Simulation summary

When PbCdSTe (space group Cm) is calculated with DFT-PBEsol, the minimum optical phonon frequency ω_min at the Γ point (imaginary modes negative) is 30.87 cm-1.
We ran DFT (LDA) on TiNbNi (space group I4mm) and found that its mean density of states in a window of roughly ±0.2 eV centred on EF is 0.858 states/eV per atom and its average Fermi velocity is 3.141 10⁵ m/s.
When ordered Hg0.75Zn0.25Te (space group R3m) is calculated with TPSS, the computed electronic band gap is 0.00 eV.
When Ni6Ge2Si (space group P-62m) (+2% (0001) biaxial strain, out-of-plane dimension fixed) is calculated with PET-OMat-S (machine-learned potential), the E_strain is 11.26 meV/atom and the average in-plane stress (tensile positive) is 7.426 GPa.